Compound  Symmetry  Case  Method  Result
GeSiO₄  Cmmm, orthorhombic  -  LDA+U  lowest q = 0 optical phonon frequency ν_opt (minus sign if imaginary) 180.8 1/cm
Pt₂Ni₂SiGe₃  Pm, monoclinic  -0.5% uniaxial strain parallel to [001]  MACE-MPA-0 (machine-learned potential)  V/N 15 Å3/atom